DFT results

Nb-doped polar orthorhombic (Pca2_1) ZrO<sub>2</sub> with Nb on 12.5% of the cation sites and compensating vacancies on 3.12% of the cation sites (zero stress, single Zr<sub>27</sub>Nb<sub>4</sub>O<sub>64</sub> SQS, homogeneous polarization switching via the tetragonal phase) was studied in DFT-LDA (remark: the same calculation in r2SCAN+rVV10 missed its lab check; the tetragonal structure is distorted; real films switch at far lower fields), where its intrinsic coercive field for forward switching, from the steepest slope of the energy path equals 9.8 MV/cm and its backward intrinsic coercive field (maximum-slope estimate from the switching path) equals 9.5 MV/cm. Pca2₁ HfO<sub>2</sub> with 6.25% Al on cation sites, compensated by vacancies on 1.56% of O sites ((111) film, +1% biaxial strain, Hf<sub>30</sub>Al<sub>2</sub>O<sub>63</sub> SQS cell, homogeneous polarization switching with polar and spacer layers interchanged) was studied in r²SCAN (remark: the same calculation in r2SCAN+rVV10 missed its lab check; real films switch at far lower fields), where its intrinsic coercive field for forward switching, from the steepest slope of the energy path equals 10.5 MV/cm and its backward intrinsic coercive field (maximum-slope estimate from the switching path) equals 5.4 MV/cm. Within r2SCAN+rVV10, polar orthorhombic (Pca21) HfO2 with Ti on 6.25% of the cation sites ((001) film at -1% biaxial strain, one quasi-random Hf30Ti2O64 cell, uniform polarization reversal with oxygen crossing the cation planes, through Pbcm) (remark: this method missed its lab check; real films switch at far lower fields) is found to have an intrinsic coercive field for forward switching, from the steepest slope of the energy path of 17.9 MV/cm and a backward intrinsic coercive field (maximum-slope estimate from the switching path) of 17.9 MV/cm. Within GGA-PBEsol, wurtzite AlN with B on 16.7% of the cation sites ((0001) film at -3% biaxial strain, one quasi-random Al40B8N48 cell, uniform polarization reversal through the layered hexagonal structure) (remark: the same calculation in r2SCAN+rVV10 missed its lab check; real films switch at far lower fields) is found to have an intrinsic coercive field for forward switching, from the steepest slope of the energy path of 48.5 MV/cm and a backward intrinsic coercive field (maximum-slope estimate from the switching path) of 48.2 MV/cm. Hf<sub>0.25</sub>Zr<sub>0.75</sub>O<sub>2</sub> (Pca2₁) doped with Ge at 6.25% of the cation sublattice (zero stress, single Zr<sub>23</sub>Hf<sub>7</sub>Ge<sub>2</sub>O<sub>64</sub> SQS, homogeneous polarization switching via the tetragonal phase) was studied in GGA-PBEsol (remark: the same calculation in r2SCAN+rVV10 missed its lab check; real films switch at far lower fields), where its intrinsic coercive field for forward switching, from the steepest slope of the energy path equals 7.8 MV/cm and its backward intrinsic coercive field (maximum-slope estimate from the switching path) equals 6.8 MV/cm. Mg-doped wurtzite ZnO with Mg on 50% of cation sites, confined to alternate (0001) planes (Zn<sub>24</sub>Mg<sub>24</sub>O<sub>48</sub> cell at zero stress, uniform ferroelectric switching through the h-BN-like structure) was studied in r2SCAN+rVV10 (remark: this method missed its lab check; real films switch at far lower fields), where its intrinsic coercive field for forward switching, from the steepest slope of the energy path equals 9.8 MV/cm and its backward intrinsic coercive field (maximum-slope estimate from the switching path) equals 9.9 MV/cm. Within r²SCAN, wurtzite AlN with Zn on 12.5% of the cation sites and compensating vacancies on 4.17% of the N sites (stress-free, one quasi-random Al42Zn6N46 cell, uniform polarization reversal through the layered hexagonal structure) (remark: the same calculation in r2SCAN+rVV10 missed its lab check; real films switch at far lower fields) is found to have an intrinsic coercive field for forward switching, from the steepest slope of the energy path of 30.9 MV/cm and a backward intrinsic coercive field (maximum-slope estimate from the switching path) of 29.6 MV/cm. Within r2SCAN+rVV10, Pca2₁ ZrO<sub>2</sub> with 12.5% Lu on cation sites, compensated by vacancies on 3.12% of O sites (unstressed, a single quasi-random Zr<sub>28</sub>Lu<sub>4</sub>O<sub>62</sub> supercell, uniform P reversal in which polar and spacer layers trade places) (remark: this method missed its lab check; real films switch at far lower fields) is found to have an intrinsic coercive field for forward switching, from the steepest slope of the energy path of 8.8 MV/cm and a backward intrinsic coercive field (maximum-slope estimate from the switching path) of 4.3 MV/cm. Within r²SCAN, polar orthorhombic (Pca21) HfO2 with Si on 6.25% of the cation sites ((001) film at -1% biaxial strain, one quasi-random Hf30Si2O64 cell, uniform polarization reversal with oxygen crossing the cation planes, through Pbcm) (remark: the same calculation in r2SCAN+rVV10 missed its lab check; real films switch at far lower fields) is found to have an intrinsic coercive field for forward switching, from the steepest slope of the energy path of 26.7 MV/cm and a backward intrinsic coercive field (maximum-slope estimate from the switching path) of 21.3 MV/cm. vacancy-compensated Zn-doped wurtzite Al<sub>0.67</sub>Sc<sub>0.33</sub>N (Zn on 12.5% of cation sites, vacancies on 4.17% of N sites) (zero pressure, single Al<sub>26</sub>Sc<sub>16</sub>Zn<sub>6</sub>N<sub>46</sub> SQS realization, uniform (no nucleation or domain walls) switching through the layered hexagonal structure) was studied in r2SCAN+rVV10 (remark: this method missed its lab check; real films switch at far lower fields), where its intrinsic coercive field for forward switching, from the steepest slope of the energy path equals 13.0 MV/cm and its backward intrinsic coercive field (maximum-slope estimate from the switching path) equals 6.3 MV/cm. Pca2₁ HfO<sub>2</sub> (-2% biaxially strained (001) film, homogeneous polarization reversal along the T-phase path) was studied in r2SCAN+rVV10 (remark: this method missed its lab check; real films switch at far lower fields), where its intrinsic coercive field for forward switching, from the steepest slope of the energy path equals 20.9 MV/cm and its backward intrinsic coercive field (maximum-slope estimate from the switching path) equals 21.0 MV/cm. Within DFT-LDA, Pca2₁ HfO<sub>2</sub> with 3.12% Mg on cation sites, compensated by vacancies on 1.56% of O sites (biaxially strained (+1%) (111) film, single Hf<sub>31</sub>MgO<sub>63</sub> SQS, coherent polarization reversal, O-crossing path through Pbcm (cation planes traversed)) (remark: the same calculation in r2SCAN+rVV10 missed its lab check; real films switch at far lower fields) is found to have an intrinsic coercive field for forward switching, from the steepest slope of the energy path of 20.5 MV/cm and a backward intrinsic coercive field (maximum-slope estimate from the switching path) of 18.8 MV/cm. ZrO<sub>2</sub> (polar orthorhombic, Pca2_1) co-doped with Gd on 6.25% and Ti on 3.12% of cation sites, with charge-compensating vacancies on 1.56% of the O sublattice (zero stress, single Zr<sub>29</sub>Gd<sub>2</sub>TiO<sub>63</sub> SQS, homogeneous polarization switching via the tetragonal phase) was studied in GGA-PBEsol (remark: the same calculation in r2SCAN+rVV10 missed its lab check; real films switch at far lower fields), where its intrinsic coercive field for forward switching, from the steepest slope of the energy path equals 6.4 MV/cm and its backward intrinsic coercive field (maximum-slope estimate from the switching path) equals 6.2 MV/cm. Within GGA-PBEsol, O-deficient orthorhombic Pca2_1 HfO<sub>2</sub> with uncompensated vacancies on 1.56% of the O sites (uniform P → −P switching, O through the cation planes via Pbcm, unstressed Hf<sub>32</sub>O<sub>63</sub> cell) (remark: the same calculation in r2SCAN+rVV10 missed its lab check; real films switch at far lower fields) is found to have an intrinsic coercive field for forward switching, from the steepest slope of the energy path of 18.5 MV/cm and a backward intrinsic coercive field (maximum-slope estimate from the switching path) of 18.6 MV/cm. wurtzite AlN with La on 8.33% of the cation sites ((0001) film at -1% biaxial strain, one quasi-random Al44La4N48 cell, uniform polarization reversal through the layered hexagonal structure) was studied in r²SCAN (remark: the same calculation in r2SCAN+rVV10 missed its lab check; real films switch at far lower fields), where its intrinsic coercive field for forward switching, from the steepest slope of the energy path equals 44.4 MV/cm and its backward intrinsic coercive field (maximum-slope estimate from the switching path) equals 42.9 MV/cm. ZrO<sub>2</sub> (Pca2₁) doped with Ti at 6.25% of the cation sublattice (biaxially strained (0%) (001) film, single Zr<sub>30</sub>Ti<sub>2</sub>O<sub>64</sub> SQS, coherent polarization reversal, O-crossing path through Pbcm (cation planes traversed)) was studied in GGA-PBEsol (remark: the same calculation in r2SCAN+rVV10 missed its lab check; real films switch at far lower fields), where its intrinsic coercive field for forward switching, from the steepest slope of the energy path equals 13.7 MV/cm and its backward intrinsic coercive field (maximum-slope estimate from the switching path) equals 13.7 MV/cm. HfO<sub>2</sub> (polar orthorhombic, Pca2_1) co-doped with Y on 6.25% and Ti on 3.12% of cation sites, with charge-compensating vacancies on 1.56% of the O sublattice (zero stress, single Hf<sub>29</sub>Y<sub>2</sub>TiO<sub>63</sub> SQS, homogeneous polarization switching via the tetragonal phase) was studied in r²SCAN (remark: the same calculation in r2SCAN+rVV10 missed its lab check; the tetragonal structure is distorted; real films switch at far lower fields), where its intrinsic coercive field for forward switching, from the steepest slope of the energy path equals 13.9 MV/cm and its backward intrinsic coercive field (maximum-slope estimate from the switching path) equals 17.2 MV/cm. Within r2SCAN+rVV10, Pca2₁ ZrO<sub>2</sub> with 3.12% Co on cation sites, compensated by vacancies on 1.56% of O sites (zero stress, single Zr<sub>31</sub>CoO<sub>63</sub> SQS, homogeneous polarization switching via the tetragonal phase) (remark: this method missed its lab check; real films switch at far lower fields) is found to have an intrinsic coercive field for forward switching, from the steepest slope of the energy path of 8.5 MV/cm and a backward intrinsic coercive field (maximum-slope estimate from the switching path) of 6.9 MV/cm. polar orthorhombic (Pca21) Hf0.5Zr0.5O2 with Gd on 6.25% of the cation sites, Si on 3.12% of the cation sites and compensating vacancies on 1.56% of the O sites (stress-free, one quasi-random Zr15Hf14Gd2SiO63 cell, uniform polarization reversal with oxygen crossing the cation planes, through Pbcm) was studied in r2SCAN+rVV10 (remark: this method missed its lab check; real films switch at far lower fields), where its intrinsic coercive field for forward switching, from the steepest slope of the energy path equals 18.8 MV/cm and its backward intrinsic coercive field (maximum-slope estimate from the switching path) equals 23.1 MV/cm. Within r2SCAN+rVV10, Pca2₁ Hf<sub>0.5</sub>Zr<sub>0.5</sub>O<sub>2</sub> with 6.25% Y on cation sites, compensated by vacancies on 1.56% of O sites ((111) film, +1% biaxial strain, Hf<sub>15</sub>Zr<sub>15</sub>Y<sub>2</sub>O<sub>63</sub> SQS cell, homogeneous polarization switching with polar and spacer layers interchanged) (remark: this method missed its lab check; real films switch at far lower fields) is found to have an intrinsic coercive field for forward switching, from the steepest slope of the energy path of 9.6 MV/cm and a backward intrinsic coercive field (maximum-slope estimate from the switching path) of 7.8 MV/cm. Within r²SCAN, Y/Ta co-substituted Pca2₁ Hf<sub>0.5</sub>Zr<sub>0.5</sub>O<sub>2</sub> (Y on 12.5% of cation sites, Ta on 12.5% of cation sites) (zero stress, single Hf<sub>12</sub>Zr<sub>12</sub>Y<sub>4</sub>Ta<sub>4</sub>O<sub>64</sub> SQS, homogeneous polarization switching via the tetragonal phase) (remark: the same calculation in r2SCAN+rVV10 missed its lab check; real films switch at far lower fields) is found to have an intrinsic coercive field for forward switching, from the steepest slope of the energy path of 9.2 MV/cm and a backward intrinsic coercive field (maximum-slope estimate from the switching path) of 10.8 MV/cm. Within r2SCAN+rVV10, HfO<sub>2</sub> (Pca2₁) doped with Ce at 6.25% of the cation sublattice ((001)-oriented film at 0% epitaxial strain, biaxial, one Hf<sub>30</sub>Ce<sub>2</sub>O<sub>64</sub> special quasirandom structure, uniform switching through the t-phase) (remark: this method missed its lab check; real films switch at far lower fields) is found to have an intrinsic coercive field for forward switching, from the steepest slope of the energy path of 16.5 MV/cm and a backward intrinsic coercive field (maximum-slope estimate from the switching path) of 16.2 MV/cm. wurtzite Al0.67Sc0.33N with B on 16.7% of the cation sites ((0001) film at -1% biaxial strain, one quasi-random Al24Sc16B8N48 cell, uniform polarization reversal through the layered hexagonal structure) was studied in DFT-LDA (remark: the same calculation in r2SCAN+rVV10 missed its lab check; real films switch at far lower fields), where its intrinsic coercive field for forward switching, from the steepest slope of the energy path equals 34.0 MV/cm and its backward intrinsic coercive field (maximum-slope estimate from the switching path) equals 21.4 MV/cm. ZrO<sub>2</sub> (Pca2₁) doped with Si at 6.25% of the cation sublattice (biaxially strained (-2%) (001) film, single Zr<sub>30</sub>Si<sub>2</sub>O<sub>64</sub> SQS, coherent polarization reversal, O-crossing path through Pbcm (cation planes traversed)) was studied in GGA-PBEsol (remark: the same calculation in r2SCAN+rVV10 missed its lab check; real films switch at far lower fields), where its intrinsic coercive field for forward switching, from the steepest slope of the energy path equals 19.5 MV/cm and its backward intrinsic coercive field (maximum-slope estimate from the switching path) equals 14.9 MV/cm. Pca2₁ Hf<sub>0.5</sub>Zr<sub>0.5</sub>O<sub>2</sub> with 6.25% Sc on cation sites, compensated by vacancies on 1.56% of O sites ((111)-oriented film at +1% epitaxial strain, biaxial, one Hf<sub>15</sub>Zr<sub>15</sub>Sc<sub>2</sub>O<sub>63</sub> special quasirandom structure, uniform switching through the t-phase) was studied in GGA-PBEsol (remark: the same calculation in r2SCAN+rVV10 missed its lab check; real films switch at far lower fields), where its intrinsic coercive field for forward switching, from the steepest slope of the energy path equals 11.2 MV/cm and its backward intrinsic coercive field (maximum-slope estimate from the switching path) equals 10.5 MV/cm. ZrO<sub>2</sub> (Pca2₁) doped with Ti at 6.25% of the cation sublattice (zero stress, single Zr<sub>30</sub>Ti<sub>2</sub>O<sub>64</sub> SQS, homogeneous polarization switching via the tetragonal phase) was studied in GGA-PBEsol (remark: the same calculation in r2SCAN+rVV10 missed its lab check; real films switch at far lower fields), where its intrinsic coercive field for forward switching, from the steepest slope of the energy path equals 8.6 MV/cm and its backward intrinsic coercive field (maximum-slope estimate from the switching path) equals 10.0 MV/cm. Within r²SCAN, calcium- and silicon-codoped wurtzite AlN, with 8.33% and 8.33% of cation sites occupied, respectively ((0001) layer under equibiaxial strain of 0%, one Al<sub>40</sub>Ca<sub>4</sub>Si<sub>4</sub>N<sub>48</sub> special quasi-random cell, domain-wall-free polarity inversion through the h-BN-like layered structure) (remark: the same calculation in r2SCAN+rVV10 missed its lab check; real films switch at far lower fields) is found to have an intrinsic coercive field for forward switching, from the steepest slope of the energy path of 41.1 MV/cm and a backward intrinsic coercive field (maximum-slope estimate from the switching path) of 41.7 MV/cm. polar orthorhombic (Pca21) Hf0.5Zr0.5O2 with Ce on 6.25% of the cation sites ((001) film at 0% biaxial strain, one quasi-random Hf15Zr15Ce2O64 cell, uniform polarization reversal with the polar and spacer layers swapping roles) was studied in DFT-LDA (remark: the same calculation in r2SCAN+rVV10 missed its lab check; real films switch at far lower fields), where its intrinsic coercive field for forward switching, from the steepest slope of the energy path equals 11.7 MV/cm and its backward intrinsic coercive field (maximum-slope estimate from the switching path) equals 11.6 MV/cm. Within GGA-PBEsol, polar orthorhombic (Pca21) Hf0.5Zr0.5O2 with Ce on 3.12% of the cation sites (stress-free, one quasi-random Zr16Hf15CeO64 cell, uniform polarization reversal through the tetragonal structure) (remark: the same calculation in r2SCAN+rVV10 missed its lab check; real films switch at far lower fields) is found to have an intrinsic coercive field for forward switching, from the steepest slope of the energy path of 12.8 MV/cm and a backward intrinsic coercive field (maximum-slope estimate from the switching path) of 12.9 MV/cm. Pca2₁ HfO<sub>2</sub> with 3.12% Sr on cation sites, compensated by vacancies on 1.56% of O sites ((111) film, -2% biaxial strain, Hf<sub>31</sub>SrO<sub>63</sub> SQS cell, homogeneous polarization switching with polar and spacer layers interchanged) was studied in GGA-PBEsol (remark: the same calculation in r2SCAN+rVV10 missed its lab check; real films switch at far lower fields), where its intrinsic coercive field for forward switching, from the steepest slope of the energy path equals 14.4 MV/cm and its backward intrinsic coercive field (maximum-slope estimate from the switching path) equals 8.3 MV/cm. Within r²SCAN, wurtzite AlN containing 16.7 at.% chromium relative to total cations (zero pressure, single Al<sub>40</sub>Cr<sub>8</sub>N<sub>48</sub> SQS realization, uniform (no nucleation or domain walls) switching through the layered hexagonal structure) (remark: the same calculation in r2SCAN+rVV10 missed its lab check; an electronic state is unsure; real films switch at far lower fields) is found to have an intrinsic coercive field for forward switching, from the steepest slope of the energy path of 18.1 MV/cm and a backward intrinsic coercive field (maximum-slope estimate from the switching path) of 18.5 MV/cm. Within r2SCAN+rVV10, wurtzite GaN containing 4.17 at.% erbium relative to total cations (zero pressure, single Ga<sub>46</sub>Er<sub>2</sub>N<sub>48</sub> SQS realization, uniform (no nucleation or domain walls) switching through the layered hexagonal structure) (remark: this method missed its lab check; real films switch at far lower fields) is found to have an intrinsic coercive field for forward switching, from the steepest slope of the energy path of 38.8 MV/cm and a backward intrinsic coercive field (maximum-slope estimate from the switching path) of 38.8 MV/cm.